4H-zinc(II) sulfide, relaxed from P63mc polymorph 2 by optB88-vdW (remark: doubtful: it includes the strain energy of another functional's geometry) → total energy with respect to the P63mc structure (form 1) 2.52 meV per atom
6H-carborundum (space group P6₃mc), relaxed from P63mc polymorph 2 by GFN1-xTB (tight binding) → total energy with respect to the P63mc structure (form 1) 3.52 meV per atom